When gaseous Sn(SiH3)2⁻ (doublet, anion of: bis(silyl)tin) is calculated with ωB97X-D3(BJ), the center–ligand internuclear distance R(Sn–Si) is 2.582 Å and the angle between two Sn–Si bonds is 85 deg.

When the gas-phase dissociation AlMe(NCO) → Al(NCO) + CH3 is calculated with r²SCAN-D4//ωB97X-D3(BJ) (remark: not checked against measurements), the dissociation energy at 0 K is 1.66 eV.

We ran r²SCAN+rVV10//rev-vdW-DF2 on Mo–I bond scission of MoI* to Mo* + I* over Mo(111) (remark: the same calculation in rev-vdW-DF2 missed its lab check) and found that its E$_{TS}$ − E$_{IS}$, with the adsorbed reactant as initial state is 0.33 eV.

We ran transition-state theory on optB88-vdW//r²SCAN+rVV10 on RuO4 adsorbed on a full inhibitor layer of 2,2,6,6-tetramethyl-3,5-heptanedione (enol) (bound by Hthd + OH* → C11H19O2* + H2O; 1.4 per nm²) on amorphous SiO$_2$ film surface with an areal OH density of 4.1/nm² (at a gas pressure of 10 Pa, in a 1.45 nm² simulation cell) (remark: not checked against measurements; one patch of a glass that a learned potential made; the reference layer relaxed to a lower form; the slab has a lower form; with estimated vibrations) and found that its lg θ$_{eq}$ for molecular adsorption at 250 °C, with no reactions considered is -7.0.